scandium nickel germanide ScNi6Ge4 (P-6m2), Bi-for-Ge substitution (9-fold site), 1/12 substitution
functional: PBEsol
substitution energy: 2.46 eV

In5As2Sb3 (Cm), Se-for-Sb substitution (site 2 of 3), 1/9 substitution
functional: r²SCAN+rVV10
theoretical gap between filled and empty levels: 0.000 eV

lanthanum yttrium arsenide La5YAs6 (C2/m), (010)-oriented surface, t_film = 19.3 Å
functional: LDA
density of states within about 0.2 eV of the Fermi level: 0.217 states/eV per atom

MoPt2-type WPt2, (010)-oriented surface, t_film = 9.9 Å
functional: r2SCAN
work function: 5.09 eV

intermetallic VMo2 (Cmcm)
functional: PBEsol
volume: 14.5 Å³/atom

Mg6W3O14N (P1), far configuration
functional: vdW-DF2
remark: doubtful: it includes the strain energy of another functional's geometry
interaction energy of the pair (negative for attraction): 0.371 eV

Al3B2P5 (R3m), neutral B self-interstitial, 30-atom simulation cell
functional: AM05
remark: doubtful
net spin moment of the cell: 0.498 μB
largest spin moment on one atom: 0.062 μB

TaWS2Se2 (P3m1), Sb-for-W substitution, 1/4 substitution
functional: rev-vdW-DF2
density of states within about 0.4 eV of the Fermi level: 0.494 states/eV per atom

intermetallic Ta8Cr (I4/mmm)
functional: MACE-MPA-0 (machine-learned potential)
formation energy: 0.02 eV/atom

barium iridium arsenide BaIr2As2 (I4/mmm), (100)-oriented surface, t_film = 8.1 Å
functional: optB88-vdW
density of states within about 0.2 eV of the Fermi level: 0.305 states/eV per atom

titanium tantalum carbide TiTa5C3 (R3), neutral O interstitial, 36-site supercell, all Δμ = 0 relative to the elemental phases
functional: r²SCAN+D3(BJ)
formation energy: -3.27 eV

ilmenite nickel titanium oxide (R-3), Si-for-Ni substitution, 1/8 substitution
functional: BEEF-vdW
remark: not the ground state
net spin moment of the cell: 12 μB
largest spin moment on one atom: 1.421 μB

indium aluminum antimonide In3Al2Sb5 (I-4m2), (100)-oriented surface, t_film = 9.0 Å
functional: rMS-RPBEl
electron affinity: 3.75 eV

Y6As5Bi (C2/m), (010)-oriented surface, t_film = 18.6 Å
functional: HSE06
theoretical band gap: 0.00 eV

gallium aluminum arsenide Ga2Al3As5 (C2), neutral Al-site vacancy (site 1 of 2), 40-atom simulation cell
functional: r2SCAN
mean outward shift of the defect site's first shell of neighbours: -0.070 Å
largest shift of a host atom: 0.080 Å

platinum nickel germanide Pt5NiGe4 (Amm2)
functional: PBEsol
density of states within about 0.4 eV of the Fermi level: 0.411 states/eV per atom